Calculated properties

LAK on r2SCAN geometries gives a Ga atom (bonded to 4 O; 3.05 Å from the defect) at an O vacancy holding one H (charge +1; as H on metal; the missing O was bonded to 2 Ga and 1 Zn; nearest metals Zn at 2.0 Å, Ga at 2.5 Å, Ga at 3.3 Å, In at 3.6 Å and In at 3.7 Å) in amorphous InGaZnO4 of low density (4.75 g/cm³) (remark: such values missed their lab check; a learned potential made the glass; includes a lasting rearrangement of the glass) a gallium-71 quadrupolar coupling C_Q of -9.6 MHz.